Compound, Space group, Functional, Result, expt.
Ac2O2S, P-3m1, HSE06, calculated bandgap energy 4.12 eV, -
ε-Zn(OH)2, -, r2SCAN, mass per unit volume 3.15 g/cc; formation energy with respect to competing phases -1 meV/atom; cohesive energy 3.63 eV atom⁻¹, "density 3.053 g/cm³ (orthorhombic, 298 K)"